| Compound | Symmetry | Functional | Result |
|---|---|---|---|
| Pr₂PtO₄ | Cmce, orthorhombic | r²SCAN | average Bader volume of Pr 16.9 Å³; average Bader volume of Pt 20.3 Å³; average Bader volume of O 12.7 Å³ |
| La5Ge3N9 | Aea2 | r²SCAN | average Bader volume of La 19.4 Å³; average Bader volume of Ge 9.0 Å³; average Bader volume of N 15.3 Å³ |
| V₂Ru₂Ge | R3̄m, rhombohedral | r²SCAN | average Bader volume of V 10.0 Å³; average Bader volume of Ru 16.4 Å³; average Bader volume of Ge 13.4 Å³ |
| Ca7Co4Sn13 | P4/m | r²SCAN | average Bader volume of Ca 14.8 Å³; average Bader volume of Co 17.2 Å³; average Bader volume of Sn 30.8 Å³ |
| VWCr | I4mm, tetragonal | r²SCAN | average Bader volume of V 10.5 Å³; average Bader volume of W 17.9 Å³; average Bader volume of Cr 12.0 Å³ |
| InGa | C2/m | r²SCAN | average Bader volume of In 24.7 Å³; average Bader volume of Ga 20.5 Å³ |
| YHfRh2 | P4/mmm | r²SCAN | average Bader volume of Y 13.5 Å³; average Bader volume of Hf 14.4 Å³; average Bader volume of Rh 22.9 Å³ |
| ZrNbCu₂Si₄ | P4mm, tetragonal | r²SCAN | average Bader volume of Zr 13.5 Å³; average Bader volume of Nb 14.1 Å³; average Bader volume of Cu 12.0 Å³; average Bader volume of Si 16.4 Å³ |
| Y₃PdGe₂ | Pnma, orthorhombic | r²SCAN | average Bader volume of Y 17.5 Å³; average Bader volume of Pd 24.2 Å³; average Bader volume of Ge 31.7 Å³ |
| CaRhIrSi₂ | I4̄m2, tetragonal | r²SCAN | average Bader volume of Ca 12.6 Å³; average Bader volume of Rh 19.3 Å³; average Bader volume of Ir 23.4 Å³; average Bader volume of Si 13.9 Å³ |
| NiPd₂Pt₉ | P4/mmm, tetragonal | r²SCAN | average Bader volume of Ni 9.8 Å³; average Bader volume of Pd 13.5 Å³; average Bader volume of Pt 15.8 Å³ |
| G-phase Sc₆Ni₇Al₁₆ | - | r²SCAN | average Bader volume of Sc 12.4 Å³; average Bader volume of Ni 25.3 Å³; average Bader volume of Al 11.5 Å³ |
| MgAgZn₂ | I4̄m2, tetragonal | r²SCAN | average Bader volume of Mg 5.8 Å³; average Bader volume of Ag 22.7 Å³; average Bader volume of Zn 17.8 Å³ |
| C₈H₁₆Br₂CuN₈O₂ | P2₁/c, monoclinic | r²SCAN+rVV10 | average Bader volume of Cu 11.2 Å³; average Bader volume of C 8.1 Å³; average Bader volume of O 14.9 Å³; average Bader volume of N 11.1 Å³; average Bader volume of H 6.5 Å³; average Bader volume of Br 37.6 Å³ |
| C₈H₂₄InPSi₂ | P1̄, triclinic | r²SCAN+rVV10 | average Bader volume of In 21.3 Å³; average Bader volume of Si 5.3 Å³; average Bader volume of C 14.2 Å³; average Bader volume of P 30.9 Å³; average Bader volume of H 7.2 Å³ |
| GdCo₉Si₂ | I4₁/amd, tetragonal | r²SCAN | average Bader volume of Gd 15.9 Å³; average Bader volume of Co 12.0 Å³; average Bader volume of Si 11.5 Å³ |